When Pb on Hf's site in monoclinic HfO2 (space group P21/c) (net spin 1 μB at charge -1 and 0 μB at charge -2) is calculated with r²SCAN (remark: one charge is never the lowest (negative U)), the configuration-coordinate difference ΔQ between the q = -1 and q = -2 equilibrium geometries is 1.69 amu^½ Å and the maximum atomic displacement between charge states -1 and -2 is 0.13 Å.
When a complex of a Si antisite on the N site and a N vacancy defect in β-Si3N4 (space group #176) (3-fold Si-coordinated N site (mean distance 1.73 Å) and 3-fold Si-coordinated N site (mean distance 1.74 Å), total magnetic moment 0 μB for q = 0 and 1 μB for q = -1, metastable configuration for q = -1) is calculated with r²SCAN (remark: one charge is never the lowest (negative U)), the configuration-coordinate difference ΔQ between the q = 0 and q = -1 equilibrium geometries is 1.67 amu^½ Å and the maximum atomic displacement between charge states 0 and -1 is 0.18 Å.
We ran DD-r2SCAN on C substituting for Si in alpha-quartz SiO2 (space group #154) (spin-polarized, total moment 1 μB at charge state +1 and 0 μB at charge state 0) and found that its configuration-coordinate difference ΔQ between the q = +1 and q = 0 equilibrium geometries is 6.31 amu^½ Å and its maximum atomic displacement between charge states +1 and 0 is 0.78 Å.
When a C interstitial in sapphire (Al2O3) (spin-polarized, total moment 1 μB at charge state -1 and 0 μB at charge state -2) is calculated with r²SCAN, the configuration-coordinate difference ΔQ between the q = -1 and q = -2 equilibrium geometries is 2.57 amu^½ Å and the maximum atomic displacement between charge states -1 and -2 is 0.34 Å.
When a substitutional Mg dopant in Si (spin-polarized, total moment 3 μB at charge state +1 and 2 μB at charge state 0) is calculated with r²SCAN (remark: the spin is unsure; one charge would lose its carrier to a band), the configuration-coordinate difference ΔQ between the q = +1 and q = 0 equilibrium geometries is 0.59 amu^½ Å and the maximum atomic displacement between charge states +1 and 0 is 0.04 Å.
When a Si vacancy defect in 3C-SiC (space group #216) (M_tot = 0 μ_B at q = 0, M_tot = 1 μ_B at q = -1, metastable state at q = -1) is calculated with r²SCAN (remark: the spin is unsure; may be a broken-symmetry spin state), the configuration-coordinate difference ΔQ between the q = 0 and q = -1 equilibrium geometries is 0.65 amu^½ Å and the maximum atomic displacement between charge states 0 and -1 is 0.05 Å.
When a complex of Sc substituting for Ga and a Ga vacancy defect in GaN (spin-polarized, total moment 2 μB at charge state -1 and 1 μB at charge state -2) is calculated with HSE, the configuration-coordinate difference ΔQ between the q = -1 and q = -2 equilibrium geometries is 1.72 amu^½ Å and the maximum atomic displacement between charge states -1 and -2 is 0.10 Å.